a shorted capacitor of polar (Pca21) ZrO2 (001) between Mo(110) electrodes, 8 cation planes thick, bcc Mo strained to fit the film, abrupt single-domain model, polarization counted from cubic fluorite, with 1/2 N added for each outermost cation at its top interface, polarized toward the top interface by PBEsol on r²SCAN+rVV10 geometries (remark: not checked against measurements; includes any change in the interface's reconstruction) → energy change from the stoichiometric interface (relative to N2 at 0 K, uncorrected) -1.90 eV per N added